DFT results

[LAK] ordered Cd₀.₅Hg₀.₅S₀.₅Te₀.₅ (P3m1), (11-20)-oriented surface, 8.7 Å thick layer: VBM depth below vacuum = 5.68 eV
[PET-OMAD-S (machine-learned potential)] IrLaSi₃ (I4mm), neutral Si vacancy defect (5-fold site), 45-atom supercell, referenced to the pure elements: ΔEf = 1.99 eV